DFT (PBEsol) run on Mn2Y3Ge7 [Cmmm, No. 65], Si replacing Ge (site 2 of 4), 7.14% Si finished: mean density of states in a window of roughly ±0.4 eV centred on E_F = 0.584 states/eV per atom
r2SCAN meta-GGA run on SnTaK2O6 [Fm-3m, No. 225], neutral O vacancy, 30-atom cell finished: mean density of states in a window of roughly ±0.4 eV centred on E_F = 0.371 states/eV per atom
r2SCAN meta-GGA run on Ca8PdAu5 [I-4] finished: mean density of states in a window of roughly ±0.4 eV centred on E_F = 0.501 states/eV per atom
HISS run on TaSi2 [P3212], Sb substituting for Ta, 1 in 9 finished: mean density of states in a window of roughly ±0.4 eV centred on E_F = 0.234 states/eV per atom
DFT (PBEsol) run on IrBa2O4 [I4/mmm, No. 139], Te replacing Ir, 1 in 5 finished: mean density of states in a window of roughly ±0.4 eV centred on E_F = 0.371 states/eV per atom
OFR2 run on Pd3Cu2Au3 [Amm2] finished: mean density of states in a window of roughly ±0.4 eV centred on E_F = 0.545 states/eV per atom
r2SCAN meta-GGA run on Sc3CoIn2 [P4/mmm], neutral Co interstitial, 24-atom cell finished: mean density of states in a window of roughly ±0.4 eV centred on E_F = 0.409 states/eV per atom, spin polarization near the Fermi level = 4.12 %, cell spin magnetic moment = 3.195 μB, maximum local spin moment = 1.553 μB
DFT (PBEsol) run on Rh5Ge2Si [Pbam, No. 55], In replacing Si, 1 in 4 finished: mean density of states in a window of roughly ±0.4 eV centred on E_F = 0.542 states/eV per atom
PBEsol+SOC run on MoN [P63/mmc] finished: mean density of states in a window of roughly ±0.4 eV centred on E_F = 0.431 states/eV per atom
HSE06 hybrid DFT run on Hf2BTe [R-3m, No. 166], neutral Te on the B site, 28-atom cell finished: mean density of states in a window of roughly ±0.4 eV centred on E_F = 0.250 states/eV per atom
M06-SX run on MgYCu2 [Fm-3m], Pd substituting for Cu, 12.5% Pd finished: mean density of states in a window of roughly ±0.4 eV centred on E_F = 0.494 states/eV per atom
HSEsol run on Y4SiAs2Se [I-4m2, No. 119] finished: mean density of states in a window of roughly ±0.4 eV centred on E_F = 0.127 states/eV per atom